Simulation summary

| Crystal | Space group | Case | Functional | Surface energy [J m-2] |
|---|---|---|---|---|
| Sc$_{3}$InGaN$_{5}$(0 1 0) slab | Imm2, orthorhombic | thickness t = 9.0 Å | DFT-r2SCAN | 1.1 |